compound, system, method, remark, result
GaSb (F-43m) with Mg replacing 3.12% of the Ga atoms (5.5×10²⁰ cm⁻³), "neutral dopants in a periodic supercell, lattice constants fixed at the undoped r2SCAN+rVV10 values, without SOC", TASK on r2SCAN geometries, not checked against measurements, conduction valley offset ΔEL from the band edge (undoped host) 0.225 eV; doping shift ΔEL − ΔEc of the CB valley at L relative to the band edge -0.027 eV; energy of the Δ valley (0.81 of the way from Γ to X) above the conduction band minimum in the undoped host 0.684 eV; doping-induced shift of the conduction band valley at 0.81 of the way from Γ to X relative to the band edge -0.046 eV
ZnTe (F-43m) with P replacing 1.56% of the Te atoms (2.8×10²⁰ cm⁻³), "neutral dopants in a periodic supercell, lattice constants fixed at the undoped r2SCAN+rVV10 values, without SOC", TASK on r2SCAN geometries, not checked against measurements, conduction valley offset ΔEL from the band edge (undoped host) 0.262 eV; doping shift ΔEL − ΔEc of the CB valley at L relative to the band edge 0.008 eV